First-principles data

Calculations on AsSeCl (C2/m) (external pressure of 4 GPa) with rVV10 (remark: without LO-TO splitting) yield a top optical phonon of 271 cm⁻¹.
With MACE-MPA-0 (machine-learned potential), we obtain for CdBe3S3Se (Pmm2) (+3% uniaxial strain along [100]) (remark: without LO-TO splitting) a top optical phonon of 561 cm⁻¹.
With PET-OMAD-S (machine-learned potential), we obtain for Pb₄HgTeSe₄ (I4/m) (remark: without LO-TO splitting) a top optical phonon of 121 cm⁻¹.
With PET-MAD-S 1.6 (machine-learned potential), we obtain for AgCuIn2Bi2 (F222) (remark: without LO-TO splitting) a top optical phonon of 133 cm⁻¹.
With LDA, we obtain for vanadium ditelluride (P-3m1) (+2.4% shear deformation between [1-100] and [0001]) (remark: without LO-TO splitting) a top optical phonon of 292 cm⁻¹.
With HSE06, we obtain for RhPt₂Ga₂ (P-3m1) (remark: without LO-TO splitting) a top optical phonon of 230 cm⁻¹.
Calculations on HfIrCu (Cmcm) (-1.6% biaxial strain in the (010) plane) with PET-OMat-S (machine-learned potential) (remark: without LO-TO splitting) yield a top optical phonon of 261 cm⁻¹.
Calculations on Ca₃AlN₃ (P4/mmm) with HSEsol (remark: without LO-TO splitting) yield a top optical phonon of 1016 cm⁻¹.
Calculations on CuBiS₂ (I-42d) with r2SCAN (remark: without LO-TO splitting) yield a top optical phonon of 273 cm⁻¹.
With r2SCAN, we obtain for In₈SnPb (C2/m) (remark: without LO-TO splitting) a top optical phonon of 107 cm⁻¹.
Calculations on GeBiTe₃ (R-3) with PET-OMat-S+D3(BJ) (machine-learned potential) (remark: without LO-TO splitting) yield a top optical phonon of 276 cm⁻¹.
With r2SCAN, we obtain for hafnium diselenide (Pbca) (remark: without LO-TO splitting) a top optical phonon of 245 cm⁻¹.
With HSE06, we obtain for Nb₄TiCN₄ (P-6m2) (remark: without LO-TO splitting) a top optical phonon of 690 cm⁻¹.
Calculations on Cr₄In (I4/m) with LDA (remark: without LO-TO splitting) yield a top optical phonon of 318 cm⁻¹.
With r2SCAN, we obtain for Hg₂Zn₄TeSSe₄ (C2) (+3.6% shear deformation between [100] and [010]) (remark: without LO-TO splitting) a top optical phonon of 290 cm⁻¹.
Calculations on HfRuCuSi2 (I-4m2) with PBEsol (remark: without LO-TO splitting) yield a top optical phonon of 532 cm⁻¹.